{"formula": "ferroelectric t-BaTiO3(001) (P4mm) between (001)-oriented rhodium plates with no voltage across them", "case": "17 cation planes thick, ending in TiO2, fcc Rh strained to fit the film, abrupt single-domain model, at the interface that the polarization points toward", "xc": "r²SCAN+rVV10", "remark": "not checked against measurements", "O(film)–Rh(electrode) contacts per unit interface area [per nm²]": 12.7, "closest O(film)···Rh(electrode) contact [Å]": 2.04, "mean interfacial bond length between film O and electrode Rh [Å]": 2.04, "Ti(film)–Rh(electrode) contacts per unit interface area [per nm²]": 25.4, "closest Ti(film)···Rh(electrode) contact [Å]": 2.77, "mean interfacial bond length between film Ti and electrode Rh [Å]": 2.77}